Simulation summary

1. HfZr2CN2 (P3m1, No. 156), substitutional phosphorus on the nitrogen site (P_N) (next to 3 Hf and 3 Zr), 25% P-doped: GGA-PBE a 3.325 angstrom, c 8.319 angstrom, mean dopant-site bond length (CN = 6) 2.626 angstrom, volumetric strain based on volume per atom 7.939 %
2. GaAlP2 (P3m1, No. 156), substitutional selenium on the phosphorus site (Se_P) (site 3 of 6), 16.7% Se-doped: GGA-PBEsol a 3.912 angstrom, c 19.01 angstrom, mean dopant-site bond length (CN = 4) 2.481 angstrom, volumetric strain based on volume per atom 3.587 %